1. InGaZnO$_4$ in the amorphous state, O atom (neighbours Ga at 1.79 Å (which has 4 O), Zn at 1.98 Å (3 O), In at 2.11 Å (6 O); 3.61 Å from the defect) at an O vacancy holding one H (charge -1; as H on metal; the missing O was bonded to 1 In, 1 Ga and 2 Zn; nearest metals Ga at 2.0 Å, In at 2.1 Å, Zn at 2.3 Å, Zn at 2.4 Å and In at 3.6 Å): r2SCAN ΔSCF (remark: not checked against measurements; a learned potential made the glass; it may ionize in a larger cell; metals trap two of the electrons, and in HSE06 such forms are almost never as stable as charge +1; without the cell's charged background, about 0.2 eV higher per unit of positive charge) O 1s core-level binding energy shift relative to the O average in the defect-free film -0.75 eV